Calculated properties

When gaseous Sn(NEtMe)3 (name: tris(ethylmethylamido)tin) is calculated with binary-encounter-Bethe (BEB) theory on Hartree-Fock orbitals with an ωB97M-V threshold (remark: not checked against measurements), the electron-impact ionization rate coefficient (Maxwellian electrons, kT = 2 eV) is 1.3e-15 m³/s, the electron-impact ionization rate coefficient (Maxwellian electrons, kT = 3 eV) is 8e-15 m³/s, the electron-impact ionization rate coefficient (Maxwellian electrons, kT = 5 eV) is 4.7e-14 m³/s and the electron-impact ionization rate coefficient (Maxwellian electrons, kT = 10 eV) is 2.4e-13 m³/s. When the etch step *TiF2 + *O + HF(g) + HF(g) → *TiF2-F + *O-H + HF(g) (HF splitting its H-F bond over TiF2 and O, with a second HF as the proton's relay) on fluorinated anatase TiO2(101), with 5.2 terminal F and 5.2 bridging F per nm² (1.16 nm² cell) is calculated with r2SCAN+rVV10 (remark: charges from the smooth valence density), the Bader charge of the reacting O atom at the transition state is -1.27 e and the Bader charge of the reacting Ti atom at the transition state is 2.42 e. When cyclo-CH2CH2CH2CH2CH2CH2CH2CH adsorbed on Rh(111) is calculated with rev-vdW-DF2 (remark: this method missed its lab check), the formation energy (against CH4(g) and H2(g)) is 5.22 eV. We ran ωB97M-V//ωB97X-D3(BJ) on gaseous MgI2 (name: magnesium diiodide) and found that its Mg 3s share of the extra electron's orbital in the relaxed anion is 59 %, its I 5p share of the extra electron's orbital in the relaxed anion is 20 %, its share of the extra electron's orbital in the relaxed anion that lies outside the free atoms' occupied shells is 18 % and its root-mean-square radius of the extra electron's orbital in the relaxed anion is 2.5 Å. When the gas-phase dissociative electron attachment e⁻ + GaMe(OEt) → Ga(OEt) + CH3⁻ is calculated with PBE0-D3(BJ)//ωB97X-D3(BJ) (remark: not checked against measurements), the thermochemical threshold energy at 0 K is 1.02 eV. When polar orthorhombic (Pca21) ZrO2 with Ba on 3.12% of the cation sites and compensating vacancies on 1.56% of the O sites ((001) film at +3% biaxial strain, one quasi-random Zr31BaO63 cell) is calculated with r2SCAN+rVV10 (remark: not checked against measurements), the computed band gap (counting any defect levels) is 3.99 eV. We ran HSE06 on r2SCAN+rVV10 geometries on Al in place of Hf at the 180° domain wall on (100) in polar orthorhombic (Pca21) HfO2 (with the tetragonal pattern reversed and the polar layers in register, charge -1, defect at (0, 0, 0) of the non-polar parent's cell, one defect per 51 Å² of wall) (remark: not checked against measurements; uncorrected for its images' field, which can attract the wall) and found that its size of its energy difference between the two domains is 0.007 eV. When the reaction cyclo[CCCHCHCHCH]* → CHCHCHCHCC* on Mo(111) is calculated with harmonic transition-state theory on RPBE//rev-vdW-DF2, the log10 of the forward rate constant in s⁻¹ (200 °C) is 5.8, the log10 of the forward rate constant in s⁻¹ (300 °C) is 7.0, the log10 of the forward rate constant in s⁻¹ (400 °C) is 7.9 and the log10 of the backward rate constant in s⁻¹ (300 °C) is 4.5.